DFT results

With vdW-DF2, we obtain for Li2SiSe2S in Cmc21 a hole mass (harmonic mean over directions) of 1.042 m_e. Calculations on NaMg2AlSe4 in I-42m with r2SCAN yield an energy of formation of -1.33 eV/atom. With r2SCAN, we obtain for hcp copper (+1.5% isotropic strain within the (0001) plane) a lowest optical phonon at the zone centre (negative if imaginary) of 122.6 cm⁻¹. Calculations on La2BiO2 in I4/mmm with vdW-DF3-opt1 yield a theoretical band gap of 0.00 eV. Calculations on HfNi4Au in F-43m with PBEsol yield a density of states within about 0.2 eV of the Fermi level of 0.638 states/eV per atom, a shear modulus (Hill average) of 100.7 GPa, a Young's modulus (Hill average) of 261.5 GPa, an elastic constant C11 of 334.2 GPa, an elastic constant C12 of 156.8 GPa and an elastic constant C44 of 109.7 GPa. Calculations on Zr4PtIn2Ga in P4/mmm with HSE06 yield a density of states within about 0.4 eV of the Fermi level of 0.551 states/eV per atom. Calculations on C3H6CrN2O6 in P21/m with DD-RSH-CAM yield a theoretical smallest direct gap of 4.961 eV. With MVS, we obtain for ZrSnPtS6 in P3m1 (+1% isotropic strain within the (0001) plane) a hole mass (harmonic mean over directions) of 1.986 m_e.